PBE0-D3(BJ)//ωB97X-D3(BJ) gives the gas-phase dissociative electron attachment e⁻ + SiMe3(nPr) → SiMe2(nPr) + CH3⁻ (remark: not checked against measurements) a minimum energy thermochemically required for the reaction at 0 K of 3.87 eV. B2GP-PLYP-D3(BJ)//ωB97X-D3(BJ) predicts that the gas-phase dissociative electron attachment e⁻ + PHMe2 → PHMe⁻ + CH3 (remark: not checked against measurements) has a minimum energy thermochemically required for the reaction at 0 K of 2.21 eV. B2GP-PLYP-D3(BJ)//ωB97X-D3(BJ) predicts that the gas-phase dissociative ionization e⁻ + SiCl2(CO) → SiCl(CO) + Cl⁺ + 2 e⁻ (remark: not checked against measurements) has a minimum energy thermochemically required for the reaction at 0 K of 16.67 eV. B2GP-PLYP-D3(BJ)//ωB97X-D3(BJ) predicts that the gas-phase DEA reaction CF3CH2CH3 + e⁻ → CF3CH2CH2 + H⁻ (parent molecule: 1,1,1-trifluoropropane) (remark: not checked against measurements) has a minimum energy thermochemically required for the reaction at 0 K of 3.76 eV. r2SCAN-D4//ωB97X-D3(BJ) predicts that the gas-phase ion-pair formation e⁻ + Ta(NtBu)(OH)3 → Ta(NtBu)(OH)2⁺ + OH⁻ + e⁻ (remark: not checked against measurements) has a minimum energy thermochemically required for the reaction at 0 K of 10.60 eV. CCSD(T)//ωB97X-D3(BJ) gives the gas-phase dissociative electron attachment e⁻ + RuCpCl → RuCl + Cp⁻ (remark: not checked against measurements; some of this molecule's thresholds have a large triples correction) a minimum energy thermochemically required for the reaction at 0 K of 3.03 eV. B2GP-PLYP-D3(BJ)//ωB97X-D3(BJ) predicts that the gas-phase dissociative ionization e⁻ + W(CO)2(N2) → W(CO)2 + N2⁺ + 2 e⁻ (remark: not checked against measurements) has a minimum energy thermochemically required for the reaction at 0 K of 17.17 eV. B2GP-PLYP-D3(BJ)//ωB97X-D3(BJ) gives the process LuI(g) + e⁻ → Lu(g) + I⁺(g) + 2e⁻ (remark: not checked against measurements; includes a large, rough spin-orbit shift; an atom's spin-orbit lowering may be too small) a minimum energy thermochemically required for the reaction at 0 K of 14.49 eV.